With LDA on r²SCAN+rVV10 geometries, we obtain for an unsupported (100) nanosheet comprising 6 cationic layers of orthorhombic Pca21-Hf0.5Zr0.5O2 (polar axis c, Hf and Zr in alternate planes, 1×2 cell, bare, doped with 1 La for Hf and 1 F for O per 51 Å² cell, dopants in the outermost cation layer at the face with the lower vacuum level before doping) (remark: not checked against measurements; the doped film is only metastable) a solution energy of La taking up hexagonal La2O3 and HF and giving off monoclinic HfO2 and H2O of -2.599 eV per La and a ΔE_vac(doped) − ΔE_vac(undoped), both taken as the originally higher-E_vac face minus the originally lower one of 0.85 eV.